First-principles data

A-type lanthanum sesquioxide, Y atom occupying a La lattice site complexed with an Y atom occupying a La lattice site (Y<sub>La</sub>–Y<sub>La</sub>), charge -1, spin 1/2, about C1 symmetry, nucleus: La with 7 O at 2.34 to 2.93 Å, 3.79 Å from the atom with the most spin by HSE06 (remark: the defect's images may have set the spin's place; the isotropic part lacks core polarization) => principal ¹³⁹La hyperfine value (smallest in size) -5.89 MHz, principal ¹³⁹La hyperfine value (middle in size) 7.99 MHz, principal ¹³⁹La hyperfine value (largest in size) -8.33 MHz